First-principles data

Calculations on Li3Cd2AuO6 (C2/m, monoclinic) with DFT (r2SCAN) yield a mean electron effective mass of 1.10 m_e. With DFT (r2SCAN), we obtain for SrTi2F10 (C2/c, monoclinic) a mean electron effective mass of 6.30 m_e. With r2SCAN+rVV10, we obtain for CuAl2Se3I (Cm, monoclinic) a mean electron effective mass of 0.25 m_e. With DFT (r2SCAN), we obtain for PrB2O4Cl (P-1, triclinic) a mean electron effective mass of 2.20 m_e. Calculations on LiVO(PO4)·2H2O (Cmce, orthorhombic) with r2SCAN+U yield a mean electron effective mass of 7.80 m_e. Calculations on mozartite CaMnSiO4(OH) with r2SCAN+U yield a mean electron effective mass of 1.60 m_e. With r2SCAN+rVV10, we obtain for KNaHgS2 (Cmme, orthorhombic) a mean electron effective mass of 0.43 m_e. With r2SCAN+rVV10, we obtain for Mg2P2Se6 (C2/m, monoclinic) a mean electron effective mass of 0.61 m_e. With DFT (r2SCAN), we obtain for CdRhPuO6 (P-31c, trigonal) a mean electron effective mass of 7.40 m_e. Calculations on CsSr2Cr2F11 (I4/mmm, tetragonal) with r2SCAN+U yield a mean electron effective mass of 5.00 m_e. With DFT (r2SCAN), we obtain for Ra3MgTa2O9 (P-3m1, trigonal) a mean electron effective mass of 1.00 m_e. With r2SCAN+rVV10, we obtain for ScGa2Cl5 (C2/c, monoclinic) a mean electron effective mass of 1.80 m_e. With DFT (r2SCAN), we obtain for K2SiH2F4 (C2/m, monoclinic) a mean electron effective mass of 1.40 m_e. Calculations on Y2ZnO4 (C2/m, monoclinic) with DFT (r2SCAN) yield a mean electron effective mass of 0.59 m_e. With r2SCAN+rVV10, we obtain for Cs3SbS4·H2O (P2_1/c, monoclinic) a mean electron effective mass of 1.10 m_e. Calculations on Sr3AlSb3 (Cmce) with r2SCAN+rVV10 yield a mean electron effective mass of 0.50 m_e. Calculations on SrGeV2O8 (P-3, trigonal) with DFT (r2SCAN) yield a mean electron effective mass of 4.00 m_e. Calculations on BaAg2SnSeS3 (P1, triclinic) with r2SCAN+rVV10 yield a mean electron effective mass of 0.30 m_e. Calculations on Cs3RbMg2Cl8 (P-3m1, trigonal) with r2SCAN+rVV10 yield a mean electron effective mass of 0.45 m_e. Calculations on PtIn10S10 (Pbam, orthorhombic) with r2SCAN+rVV10 yield a mean electron effective mass of 0.17 m_e. With r2SCAN+rVV10, we obtain for CsRbGd2S4 (P-6m2, hexagonal) a mean electron effective mass of 0.61 m_e. Calculations on Ag2SbO4 (P4_122, tetragonal) with DFT (r2SCAN) yield a mean electron effective mass of 10.00 m_e. With r2SCAN+U, we obtain for LiTlCe2Br8 (P2/m, monoclinic) a mean electron effective mass of 44.00 m_e. With DFT (r2SCAN), we obtain for ZnGe2F6 (C2/c) a mean electron effective mass of 2.10 m_e.